Simulation summary

Crystal; System; Method; Nuclear quadrupole coupling constant of ¹¹B [MHz]; Quadrupolar asymmetry parameter ηQ; Spin density integrated over the atom's Voronoi cell [electrons]; s-orbital spin population in the atom's PAW sphere [electrons]; PAW-sphere p spin population of the atom [electrons]
hexagonal boron nitride; N(B)-V(B) pair, at the measured lattice, charge -2, spin 1/2, about C1 symmetry, nucleus: B with 3 N at 1.42 to 1.52 Å, 2.55 Å from the atom with the most spin; DFT-HSE06; 3.77; 0.46; 0.023; 0.001; 0.012